GaNiPtCo (P4/nmm); PBEsol+SOC; near-Fermi-level density of states (DOS, window half-width ≈ 0.2 eV): 0.976 states/eV per atom; largest single-site spin moment (m_max): 1.156 μB; largest orbital moment magnitude on any atom: 0.059 μB
CoGe₂ (Cmce); PET-OMat-S (machine-learned potential); enthalpy of formation: -0.15 eV/atom
Rb2LiAsF6 (Fm-3m); hybrid DFT (HSE06); calculated band gap Eg: 5.98 eV
C₈H₉NSe (P1̄); rVV10; enthalpy of formation: -0.08 eV/atom
Tl₂GeSe₃ (P1̄), -0.75% biaxial strain in the (001) plane; PET-MAD-S 1.6 (machine-learned potential); cell volume per atom: 30.1 Å³ per atom
BiInKCs (R3m), at 1 GPa; LAK; me*: 0.51 m_0
Ni₃RuY₄ (I4/mmm), I4/mmm order with 50% unlike pairs; SevenNet-l3i5 (machine-learned potential); modulus of rigidity (Hill average): 24.00 GPa; Young's modulus (Voigt–Reuss–Hill average): 65.92 GPa; maximum phonon frequency at Γ (simulation cell): 197.6 1/cm; configurational energy (P4/mmm ordering taken as zero): 2.960 meV per atom; polycrystalline Poisson's ratio ν (Hill average): 0.373; longitudinal wave speed cL in a polycrystal: 4.220 km s⁻¹
HF3 (P21/m); ωB97X; calculated band gap Eg: 11.44 eV
Al₃PdIr₂Zr₃ (P6̄2m); DFT (PBEsol); calculated band gap Eg: 0.00 eV
Al₃Mo₅ (I4/mcm), at 4 GPa; DFT (r2SCAN); cell volume per atom: 15.0 Å³ per atom
Mn₂₃C₆ (Fm3̄m), at 1.5 GPa; PBEsol+DMFT; calculated band gap Eg: 0.00 eV
Zn₂Rh₄TiGe (P4/mmm), -2% biaxial strain in the (001) plane; PET-MAD-S 1.6 (machine-learned potential); E(ε) − E(0): 6.292 meV per atom; mean in-plane stress (negative in compression): -3.289 GPa
Ni₃Se₂ (Cmcm), on the lattice of Ni3Te2; AM05; calculated band gap Eg: 0.00 eV
CrAs₂ (Pnnm), spins up-down-up-down; DFT (PBEsol); average nearest-neighbor distance ⟨dNN⟩: 2.444 Å
ZnPt₂Co (P4mm); mBEEF; near-Fermi-level density of states (DOS, window half-width ≈ 0.2 eV): 0.448 states/eV per atom; mean Fermi speed: 5.816 10⁵ m/s; spin polarization near the Fermi level: -19.55 %; largest single-site spin moment (m_max): 1.951 μB
C₃H₂F₆O₄S₂ (P2₁), at 1 GPa; r2SCAN+D3(BJ); calculated minimum direct band gap: 5.956 eV